Simulation summary

Ba4SrAl5Sn intermetallic in No. 187; r2SCAN; mean Bader charge on barium atoms: 1.07 e; mean Bader charge on strontium atoms: 1.29 e; mean Bader charge on aluminum atoms: -0.66 e; mean Bader charge on tin atoms: -2.25 e